{"compound": "cubic MgZn2Zr", "space_group": "Fm-3m, No. 225", "system": "(110) surface, 20.7 Å film", "method": "GAM", "vacuum work function [eV]": 4.18}